First-principles data

## SrCaMgPAs (Cmc21, no. 36)
PBE0 results
calculated widest DOS gap near the Fermi level EF: 2.525 eV
calculated HOMO-LUMO gap: 2.525 eV

## B1 indium(II) selenide, lutetium dopant on an indium site, 1 in 16
r²SCAN results
DOS within ~0.4 eV of EF: 0.400 states/eV per atom

## GdSeO3Cl (Pnma, no. 62), (010) slab, 10.5 Å film
GGA-PBEsol results
largest single-site spin moment (m_max): 6.850 μ_B

## BaAg2Zn2 (I4/mmm, no. 139), (100) slab, 7.1 Å film
TM results
remark: doubtful
DOS within ~0.2 eV of EF: 0.442 states/eV per atom